First-principles data

| compound | space group | system | functional | remark | E_surf [J m⁻²] |
|---|---|---|---|---|---|
| tetragonal Au2AgGe2Si3P6 | I-42m, no. 121 | (100) surface plane | r²SCAN | - | 1.05 |
| tetragonal MoBa2O5 | I4cm, no. 108 | (101) surface plane | r²SCAN | - | 0.41 |
| cubic BiNaTe2 | Fd-3m, no. 227 | (210) surface plane | r2SCAN+rVV10 | - | 0.43 |
| triclinic Bi6PbO12 | P1, no. 1 | (111) surface plane | r²SCAN | - | 0.47 |
| cubic Cr2Ta | Fd-3m, no. 227 | (111) surface plane, spin-paired calculation | r2SCAN+rVV10 | - | 4.04 |
| AuSi2AsP2 | Cmc21 | (110) surface | r²SCAN | - | 0.32 |
| tetragonal Al3Ir2 | P-4c2, no. 116 | (113) surface plane | r²SCAN | - | 1.63 |
| ThSnNSeI | P4/nmm | (102) surface | r²SCAN | - | 0.51 |
| tetragonal copper aluminum oxide (CuAlO2) | I-42d, no. 122 | (111) surface plane | r²SCAN | - | 1.37 |
| orthorhombic BiCa8Li2Na2Sb3O4 | Pmmm, no. 47 | (112) surface plane | r2SCAN+rVV10 | may be polar | 1.11 |
| Ba3Ag2Si2Te8 | I-42d | (101) surface | r2SCAN+rVV10 | - | 0.52 |
| orthorhombic Ta3CaON5 | Ama2, no. 40 | (010) surface plane | r²SCAN | - | 1.94 |
| Hg4Se3S | Pmn21 | (110) surface | r2SCAN+rVV10 | perhaps lowered by a distortion | 0.27 |
| tetragonal tungsten oxytetrafluoride (WOF4) | I4/m, no. 87 | (321) surface plane | r2SCAN+U+rVV10 | perhaps lowered by a distortion | 0.03 |
| Nb12RhGe3 | Fm-3 | (331) surface | r²SCAN | - | 2.32 |
| In2O3 | C2/m | (20-1) surface | r²SCAN | perhaps lowered by a distortion | 1.15 |